First-principles data

According to r²SCAN, Ag1 Ca1 La1 Si3 (Fmmm, No. 69) has an electronic density of states at the Fermi level N(EF) of 0.41 per eV per atom.

At the r2SCAN+rVV10 level, Cl2 Cs1 Hg1 (I4/mmm, No. 139) shows an electronic density of states at the Fermi level N(EF) of 0.006 per eV per atom.

According to r²SCAN, Ag1 Cr1 Ir1 O6 (P-31c, No. 163) has an electronic density of states at the Fermi level N(EF) of 0.46 per eV per atom.

According to r²SCAN, Au1 Sc2 Zn1 (P4/mmm, No. 123) has an electronic density of states at the Fermi level N(EF) of 0.39 per eV per atom.

According to r2SCAN+U, bilayer manganite Sr2LaMn2O7 has an electronic density of states at the Fermi level N(EF) of 0.066 per eV per atom.

At the r²SCAN level, Mn3 Ni3 Sn2 (R3m, No. 160) shows an electronic density of states at the Fermi level N(EF) of 0.46 per eV per atom.

According to r²SCAN, Ag3 Ba2 Ga4 Mg1 (P-4m2, No. 115) has an electronic density of states at the Fermi level N(EF) of 0.64 per eV per atom.

According to r²SCAN, Y3Ru (Pnma) has an electronic density of states at the Fermi level N(EF) of 0.65 per eV per atom.

At the r²SCAN level, Sc3Ru (Cmcm) shows an electronic density of states at the Fermi level N(EF) of 0.87 per eV per atom.

According to r²SCAN, Cr1 Ni1 Ru1 (P21/m, No. 11) has an electronic density of states at the Fermi level N(EF) of 0.86 per eV per atom.

According to r²SCAN, At1 Au4 Cs7 (Cm, No. 8) has an electronic density of states at the Fermi level N(EF) of 0.72 per eV per atom.

According to r²SCAN, As1 In2 Pt3 (Cmcm, No. 63) has an electronic density of states at the Fermi level N(EF) of 0.34 per eV per atom.

According to r²SCAN, Hf3Ir2AuAl3 (P-62m) has an electronic density of states at the Fermi level N(EF) of 0.17 per eV per atom.

At the r²SCAN level, Cu1 Ir2 Mg1 Sc4 (R-3m, No. 166) shows an electronic density of states at the Fermi level N(EF) of 0.65 per eV per atom.

According to r²SCAN, Ca1 In4 Mg1 (Immm, No. 71) has an electronic density of states at the Fermi level N(EF) of 0.33 per eV per atom.

According to r²SCAN, BaZn3 (Pmmn) has an electronic density of states at the Fermi level N(EF) of 0.58 per eV per atom.